DFT results

Compound, Space group, Case, Theory, Remark, Result
monoclinic HfO2, P21/c, "H–N defect pair (H_i–N_i), ground-state structure at each charge state q", DD-r2SCAN, the pair may not be bound; the supercell may bias an open shell's anisotropy; not checked against measurements, "slope of the formation energy with tensile biaxial strain in the (001) plane (charge +3, Fermi level at the valence band top) -113 meV/%; slope of the formation energy with tensile strain under uniaxial stress along [100] (charge +3, Fermi level at the valence band top) 26 meV/%"
corundum (Al2O3), -, "O vacancy, ground-state structure at each charge state q", DFT (r2SCAN), the supercell may bias an open shell's anisotropy; not checked against measurements, "slope of the formation energy with tensile biaxial strain in the (001) plane (charge +1, Fermi level at the valence band top) 60 meV/%; slope of the formation energy with tensile strain under uniaxial stress along [100] (charge +1, Fermi level at the valence band top, minimum over orientations) 9 meV/%; slope of the formation energy with tensile strain under uniaxial stress along [100] (charge +1, Fermi level at the valence band top, maximum over orientations) 27 meV/%"